{"compound": "2H-barium nickelate", "space_group": "P6₃/mmc", "system": "Re on the Ni site, on 1 of 6 sublattice sites", "method": "r2SCAN meta-GGA", "unit cell dimension a [angstrom]": 5.689, "cell parameter along the c axis [angstrom]": 4.860, "per-atom volume change ΔV/V0 [%]": 3.138}
{"compound": "NOY₂", "space_group": "R3̄m", "method": "r2SCAN meta-GGA", "unit cell dimension a [angstrom]": 3.420, "cell parameter along the c axis [angstrom]": 16.82}